First-principles data

InGa3As4 (Cm, #8); rSCAN; average volume per atom: 24.2 A^3/atom
Hf2ZrS6 (P-3m1, #164), -0.75% biaxial strain in the (0001) plane; PET-OMAD-S+D3(BJ) (machine-learned potential); average volume per atom: 20.1 A^3/atom